crystal, symmetry, system, functional, remark, result
SiO2(101) surface (α-cristobalite) bearing 4.9 OH/nm² as single silanols, -, "reaction O-GaCl2* + H → O-GaCl* + HCl (ligand's removal by a hydrogen atom; following O-H* + GaCl3 → O-GaCl2* + HCl; the grafted Ga is bonded to one O and one OH of the surface), surface cell area 1.63 nm²", transition-state theory on r²SCAN+rVV10, not checked against measurements, "base-10 logarithm of the per-site rate (s⁻¹, per free site) of barrier crossing from the gas at 1 Torr and 100 °C 1.3; base-10 logarithm of the per-site rate (s⁻¹, per free site) of barrier crossing from the gas at 1 Torr and 200 °C 2.2; base-10 logarithm of the per-site rate (s⁻¹, per free site) of barrier crossing from the gas at 1 Torr and 300 °C 2.8; base-10 logarithm of the per-site rate (s⁻¹, per free site) of barrier crossing from the gas at 1 Torr and 400 °C 3.2"
ScAl, Pm-3m, "free-standing 1.07 nm thick (111) film, 11 atomic layers, both faces Al-terminated, 300 K, current along [10-1]", DFT (r2SCAN), not checked against measurements, ballistic conductance per unit width for a Fermi level shift of -0.2 eV 3.59 G₀/nm; ballistic conductance per unit width for a Fermi level shift of -0.1 eV 3.64 G₀/nm; ballistic conductance per unit width for a Fermi level shift of +0.1 eV 4.17 G₀/nm; ballistic conductance per unit width for a Fermi level shift of +0.2 eV 1.65 G₀/nm
amorphous In-Ga-Zn oxide (In:Ga:Zn = 2:1:2), -, "O atom (neighbours Zn at 1.95 Å (which has 4 O), Ga at 2.15 Å (5 O), In at 2.18 Å (6 O), In at 2.24 Å (6 O); 3.5 Å from the defect) at an O vacancy (charge 0; the missing O was bonded to 2 Ga and 1 Zn; nearest metals Ga at 1.3 Å, Zn at 1.9 Å, Ga at 2.7 Å, Zn at 2.8 Å and In at 3.4 Å)", HSE06 ΔSCF on r²SCAN geometries, not checked against measurements; a learned potential made the glass; includes a lasting rearrangement of the glass, O 1s binding energy relative to the average for oxygen in the defect-free film -0.03 eV
one Pb atom on free-standing monolayer h-BN with a four-atom hole (one N and its three neighbours) whose 6 rim atoms are replaced by O, -, -, r²SCAN+rVV10, not checked against measurements; assumes that the spin changes freely, trans-sheet penetration energy barrier measured from the as-landed position 1.18 eV
aqueous-phase hydrolytic cleavage of the Si–F bond of Si(OH)3-F with H3O⁺ as the acid, -, "explicit solvation by 6 further H2O, 1 mol dm⁻³ etchant, by an associative mechanism", PBE0-D3(BJ)/SMD//B3LYP-D4, "this method missed its lab check; probably too high, as the hydronium must stay beside the bond", "free energy of the pre-reaction complex with respect to the isolated reactants at 25 °C 13.1 kJ/mol; relative Gibbs energy of TS1 (Si-O formation, 25 °C, separated reactants taken as zero) 50.8 kJ/mol; relative free energy ΔG of the adduct IM1 at 25 °C (separated reactants taken as zero) 36.5 kJ/mol; Gibbs energy ΔG of the 2nd intermediate (addition complex) relative to the infinitely separated reactants at 25 °C 50.7 kJ/mol; TS3 free energy relative to infinitely separated reactants (Si–F scission with 2 H transfers, T = 25 °C) 72.6 kJ/mol; ΔG_PC relative to isolated reactants (T = 25 °C) 40.1 kJ/mol"
amorphous gallium-zinc oxide (5:1 Ga:Zn), -, "O atom (neighbours Ga at 1.84 Å (which has 3 O), Ga at 1.86 Å (4 O), Zn at 1.87 Å (4 O); 2.96 Å from the defect) at an O vacancy (charge 0; the missing O was bonded to 3 Ga; nearest metals Ga at 1.5 Å, Ga at 1.6 Å, Ga at 2.2 Å, Ga at 3.4 Å and Ga at 3.7 Å)", LAK with a full core hole on r²SCAN geometries, such values missed their lab check; a learned potential made the glass, change in oxygen K-edge X-ray absorption onset energy from that of the same atom without the defect -0.12 eV; change in oxygen K-edge X-ray absorption centroid energy from that of the same atom without the defect -0.15 eV
"aqueous conversion of [Hf(H2P2O7)(OH)2(H2O)4] (capped trigonal prismatic, singlet, ligand bound by 1 phosphoryl O, protonated at phosphoryl O ×2) to [Hf(H2P2O7)(OH)2(H2O)3] (pentagonal bipyramidal, singlet, ligand bound by 2 phosphoryl O, protonated at phosphoryl O ×2)", -, "balanced by liquid water; ligand, in any protonation state: pyrophosphate", LC-ωPBE-D3(BJ)/SMD//B3LYP-D4 with no outer waters, not checked against measurements, change in standard Gibbs free energy at 25 °C -13.4 kJ/mol
MoP (molybdenum phosphide), P-6m2, "N bound to the Mo vacancy, N with 3 P and 1 Mo neighbors", RPBE on rescaled r²SCAN geometries, not checked against measurements, "vacancy trapping energy of interstitial nitrogen neglecting zero-point energy (positive when trapping is favorable) 0.91 eV; vacancy trap binding energy for the nitrogen interstitial (attraction positive, r2SCAN ZPVE included) 0.94 eV"
hexagonal GaN, -, "substitutional Tc impurity at the Ga site, charge +1, spin 1/2, about Cs symmetry, nucleus: Ga with 4 N at 1.93 to 1.99 Å, 3.21 Å from the atom with the most spin, mean of 2 alike", PBEsol on HSE06 geometries, -, e²qQ/h for ⁶⁹Ga 15.8 MHz; integrated spin magnetization in the atom's Voronoi volume 0.012 electrons
CoSi2 (cobalt disilicide), Fm-3m, "C atoms dispersed at random in the lattice interstices, 5.8 defects per 100 lattice sites, starting position selected by DFT screening", r²SCAN on PBEsol geometries, the interstitials may not be on their most stable site, Fermi-level DOS per atom 0.26 states/(eV atom)
adsorbate-free Mo(110), -, "surface Mo atom (bonded to 10 Mo, and to O of the adsorbate; 0.2 Å above the adsorbate-free surface's top heavy atom; one of 3 alike) beside intact adsorbed Hf(OtBu)4, surface coverage 0.65 nm⁻²", r²SCAN on r²SCAN+rVV10 geometries, -, "Mo Bader charge (ground state) 0.28 e; Bader charge on core-ionised Mo, counting the hole's positive charge -0.17 e; full span of initial-state Mo 3d5/2 XPS shifts within the set of like atoms (highest − lowest) 0.12 eV"
W monomer on V(110), -, -, r²SCAN+rVV10, this method missed its lab check on barriers; the slab's magnetism may be an artefact, adatom migration barrier for hopping in the most favorable direction 0.399 eV
corundum (alumina), -, "interstitial Fe (Fe_i), lowest-energy structure taken separately for each charge", DFT (r2SCAN), the supercell may bias an open shell's anisotropy; not checked against measurements, "min eig(P_ij), elastic dipole tensor, q = +3, E_F − E_VBM = 0 (positive for expansion) 7.7 eV; median eigenvalue of P_ij for q = +3 and E_F = E_v (positive = lattice expansion) 7.7 eV; most positive principal value of the elastic dipole tensor for charge state +3, Fermi level pinned at the VBM (positive for an expansive defect) 47.2 eV"
MoBr3 bound to the silicon-terminated (10-11) face of hexagonal-phase MoSi2, -, -, RPBE//rev-vdW-DF2, "the same calculation in rev-vdW-DF2 missed its lab check; the surface itself rearranges; some starts fell apart, so it may be short-lived", "adsorption energy, with more negative values meaning stronger binding -2.32 eV; formation energy referenced to solid Mo and gas-phase HBr and H2 -1.97 eV"
HfSiO4 (hafnium silicate), I4_1/amd, "W substitutional on Si (W_Si), chemical potentials referenced to the elemental phases", hybrid DFT (HSE06), a hybrid suits this metal reservoir poorly; not checked against measurements, defect formation energy E^f for a mid-gap Fermi level 5.71 eV; favoured charge state with the Fermi energy at the middle of the band gap 1 e; formation energy E_f of the defect with charge +2 for a Fermi level at the top of the valence band -1.33 eV; formation energy E_f of the defect with charge +1 for a Fermi level at the top of the valence band 2.09 eV; formation energy E_f of the defect with charge 0 for a Fermi level at the top of the valence band 6.50 eV; formation energy E_f of the defect with charge -1 for a Fermi level at the top of the valence band 12.05 eV
amorphous Ga-Zn oxide (Ga:Zn = 1:2), -, "Zn atom (bonded to 5 O at 1.99 to 2.13 Å), defect-free, quenched sample 3", DFT (r2SCAN), such values missed their lab check; a learned potential made the glass, zinc-67 quadrupolar coupling C_Q -10.4 MHz; asymmetry parameter η of the electric field gradient tensor 0.39
β-Si3N4(0001) with 6.0 NH2 and 6.0 NH per nm², -, "etch step (*N)2(*NH)Si(NH2) + HF(g) + H2O(g) → (*N)2SiF(NH2)···*NH2 + H2O(g) (HF adding across the Si-N back bond (to *NH), with H2O as the proton's relay), 1.50 nm² cell", r²SCAN+rVV10, -, "difference in zero-point energy between the transition state and the adsorbed state (TS minus adsorbed) 0.06 eV; ZPE(TS) − ZPE(separated reactants) 0.22 eV; ZPE correction to the co-adsorption energy of the two molecules in the pre-reaction state 0.16 eV; zero-point correction to ΔE_r, non-interacting reactants to non-interacting products 0.14 eV"
IrF6 on Si-terminated IrSi(011) (cell axes b < a < c) pre-covered with 7.6 Si/nm², -, 1.57 nm² surface supercell, r²SCAN+rVV10//rev-vdW-DF2, the same calculation in rev-vdW-DF2 missed its lab check on clean surfaces; the surface itself rearranges; an adsorbed state may be short-lived; it may split as it lands, "adsorption energy, with more negative values meaning stronger binding -6.53 eV"
H-terminated Ge(100)-(2×1) (one H per dimer atom), -, "etch step (*Ge)2(*GeH)GeBr + H2O(g) → (*Ge)2GeBr(OH) + *GeH2 (H2O breaking the Ge-Ge dimer bond), 1.28 nm² supercell", transition-state theory on HSE06-D3(BJ)//r²SCAN+rVV10, r2SCAN+rVV10 missed its lab check on barriers, "log10 reaction rate (s⁻¹ per free site, from gas, 1 Torr, 25 °C) -17.1; log10 reaction rate (s⁻¹ per free site, from gas, 1 Torr, 250 °C) -8.7; log10 reaction rate (s⁻¹ per free site, from gas, 1 Torr, 600 °C) -4.2; log10 of the rate constant in s⁻¹ for reaction from the adsorbed state at 25 °C -11.3; log10 of the rate constant in s⁻¹ for reaction from the adsorbed state at 250 °C -1.5"
"2×1-reconstructed Si(001) surface with its top layer of Ge, otherwise clean", -, "reaction C3H7* → H* + C3H6(g) (β-hydride elimination; the group's β H atom goes to a surface Ge atom that is two bonds from its site) at the two atoms of one dimer (Ge-C3H7 and Ge-H), 2.36 nm² surface cell", r²SCAN+rVV10, "a state with two lone dangling bonds may have a lower, spin-polarized form; its k-points omit Γ, so the gap may be too wide", energy of the slab's highest occupied state with respect to vacuum after reaction and desorption of any gaseous byproduct -5.23 eV; energy of the slab's lowest unoccupied state relative to the vacuum level after reaction and removal of any gas-phase product -4.43 eV
"Si nitride Si-N bond cleavage by H2PO4⁻ (Si(NHSiH3)(NH2)2-NHSiH3 cluster, aqueous phase)", -, "explicit solvation by 3 further H2O, 1 mol dm⁻³ etchant, by an associative mechanism", ωB97M-V/SMD//B3LYP-D4, this method missed its lab check, "free energy of the pre-reaction complex with respect to the isolated reactants at 25 °C 11.2 kJ/mol; relative Gibbs energy of TS1 (Si-O formation, 25 °C, separated reactants taken as zero) 32.6 kJ/mol; relative free energy ΔG of the adduct IM1 at 25 °C (separated reactants taken as zero) -21.2 kJ/mol; TS2 free energy referenced to the free reactants (H-transfer step, T = 25 °C) 0.6 kJ/mol; Gibbs energy ΔG of the 2nd intermediate (addition complex) relative to the infinitely separated reactants at 25 °C -0.8 kJ/mol; Gibbs free energy of the third intermediate (adduct) relative to the separated reactants at 25 °C -0.2 kJ/mol"
"amorphous multicomponent oxide with In, Ga and Zn cations in a mole ratio of 3:2:1", -, "In atom (with a share of the trapped electrons; neighbours O at 2.20, 2.26, 2.28 and 2.36 Å; nearest metal In at 2.95 Å; 1.86 Å from the defect) at an O vacancy holding one H (charge -1; as H on metal; the missing O was bonded to 1 In, 1 Ga and 1 Zn; nearest metals In at 1.9 Å, Ga at 2.0 Å, Zn at 2.4 Å, In at 2.5 Å and Ga at 3.0 Å)", LAK on r²SCAN geometries, "such values missed their lab check, which had only other elements; a learned potential made the glass; it may ionize in a larger cell; metals trap two of the electrons, and in HSE06 such forms are almost never as stable as charge +1; includes a lasting rearrangement of the glass; the sign means little, as η is near 1", quadrupole coupling constant C_Q of ¹¹⁵In -238 MHz; asymmetry parameter η of the electric field gradient tensor 0.91
H-covered Si(110) with one adatom bound to each topmost Si, -, "etch step H2O2(g) → H2O (near the surface, with no covalent bond to it) + O (on the site's own Si and its neighbour Si), with the surface's Si-Si (the named bond) parted (the first reaction of H2O2 near the Si-Si chain bond of (*Si)(*SiH)2SiF), 1.25 nm² supercell", r²SCAN+rVV10, not checked against measurements, reactant adsorption energy (negative if bound) -0.31 eV; energy of the product state with respect to the non-interacting reactants -5.13 eV
Sb transport along the (11-21)/[1-100] symmetric tilt grain boundary in hexagonal close-packed Ru, -, -, DFT (PBEsol), the same calculation in r2SCAN missed its lab check, E_m of the substitutional Sb–Ru vacancy pair along [1-100] 1.97 eV; E_m of the substitutional Sb–Ru vacancy pair along [11-2-6] 1.97 eV